DFT results

## Li$_2$TaSbO$_6$ [R$\bar{3}$]
DFT-PBE results
softest optical mode frequency at q = 0 (negative if unstable): -89.83 cm^-1

## Zr$_3$Sn [Fm$\bar{3}$m], +4.5% [111] uniaxial strain
DFT-PBEsol results
softest optical mode frequency at q = 0 (negative if unstable): 100.0 cm^-1